First-principles data

With PBEsol, we obtain for a (110) film of AgCuNiSn (about 9 Å thick) a density of states within about 0.2 eV of the Fermi level of 0.462 states/eV per atom.
Calculations on monoclinic RuNiGe₂ (space group No. 4) with PBE+rVV10L (remark: doubtful) yield a density of states within about 0.2 eV of the Fermi level of 0.205 states/eV per atom.
With PBE, we obtain for a (100) slab of monoclinic Ag (metallic silver) (space group No. 12) (7.3 Å film) a density of states within about 0.2 eV of the Fermi level of 0.321 states/eV per atom.
With PBEsol, we obtain for a (101̄0)-oriented hexagonal SrAs surface (space group No. 189) (14.3 Å film) (remark: doubtful) a density of states within about 0.2 eV of the Fermi level of 0.246 states/eV per atom.
With LDA, we obtain for a (110)-oriented tetragonal NiCuAl surface (space group No. 107) (10.3 Å film) a density of states within about 0.2 eV of the Fermi level of 0.499 states/eV per atom.
With r2SCAN, we obtain for tetragonal Ni₂B (dinickel boride) (space group No. 140) a density of states within about 0.2 eV of the Fermi level of 0.581 states/eV per atom.
With PBE+rVV10L, we obtain for a sheet of GaTaTe4 (space group P2/m) (1 layer) a density of states within about 0.2 eV of the Fermi level of 0.387 states/eV per atom.
With LDA, we obtain for a (112̄0)-oriented L11 PtPd surface (9.6 Å film) a density of states within about 0.2 eV of the Fermi level of 1.917 states/eV per atom.